1. ScAlP2 (P3m1): r²SCAN+rVV10 heat of formation -1.16 eV per atom
2. MnVBO4 (Pnma): HSE heat of formation -2.44 eV per atom
3. AuCAs (Pm): PET-MAD, harmonic, on a structure that the potential relaxed and DFT didn't lowest zone-center optical phonon frequency (MLIP, imaginary shown as negative) -6 cm-1, highest zone-centre mode wavenumber from an ML force field neglecting LO/TO splitting 1536 cm-1, lowest cell-doubling zone-boundary phonon frequency (MLIP, imaginary modes shown as negative) -6 cm-1, highest phonon wavenumber calculated with a machine-learning force field 1610 cm-1
4. LiAlH4 (Pnc2): r²SCANh first-stage gravimetric H2 release capacity 5.31 %
5. SiB5C (Cm): diffusion Monte Carlo on cohesion (with LDA's fixed nodes, against r²SCAN) cohesive energy correction ΔE_coh from diffusion quantum Monte Carlo -0.15 eV per atom
6. Ba2(C2O4)(O2) (C2/m): r²SCAN heat of formation -1.91 eV per atom; vs measured: Ba2(C2O4)(O2) (witherite, Pnma): formation enthalpy -2.5144 eV/atom (298 K)
7. BaMgMoO5 (P21/c): r²SCAN V/N 14.8 Å^3/atom
8. Ca2PtRhF8 (C2/m): HSE magnetic moment 0.00 μB/atom
9. SrCu3O4 (P4/mmm): a test of r²SCAN+U's magnetic order (no splitting calculated) (remark: not an altermagnet) HSE06 mean altermagnetic band splitting 0.000 eV
10. Mg3Al3N5 (R3m): G₀W₀@r²SCAN lowest direct QP gap from one-shot GW starting from r2SCAN 3.38 eV, difference between the direct and fundamental band gaps (G0W0 from r2SCAN) 0.00 eV
11. SrSeS2 (P-421m), (111) surface: r²SCAN+rVV10 specific surface energy 0.54 J m⁻²
12. Mn2GaN (P63/mmc): GGA-PBEsol bulk modulus K 194 GPa
13. PtIrBr7 (Fddd): r²SCAN+rVV10 V/N 27.0 Å^3/atom
14. Pd6GeSb2 (P-62m): r²SCAN modulus of elasticity in shear 25 GPa, E 70 GPa
15. YFeC (Imma): r²SCAN computed band gap 0.00 eV
16. GeIr2O7 (P21/c): r²SCAN+rVV10 maximum local magnetic moment 0.69 μ_B, μ0M 0.00 T, magnitude of the spin polarization at the Fermi level 0.00 %, min(E_non-FM) − EFM -125 meV per magnetic atom
17. Nb2Te5 (P21/m): r²SCAN magnetic moment 0.00 μB/atom
18. BaIn2Se4 (I422): r²SCAN V/N 31.9 Å^3/atom
19. Sr3MnO4 (Pmn21): r²SCAN maximum local magnetic moment 3.83 μ_B, μ0M 0.00 T, min(E_non-FM) − EFM -136 meV per magnetic atom
20. Ti2NbSn (P42/mmc), (211) surface: r²SCAN specific surface energy 1.74 J m⁻²
21. Mn2Sn (P63/mmc): r²SCAN computed band gap 0.00 eV
22. SrMgMo2N4 (P-3m1): r²SCAN heat of formation -0.89 eV per atom
23. TaCo (Pm-3m): r²SCAN magnetic moment 0.93 μB/atom
24. SrMgPF (P4/nmm): r²SCAN density 3.39 g/cc, energy relative to the most stable decomposition products 22 meV atom⁻¹, cohesive energy Ec 4.23 eV per atom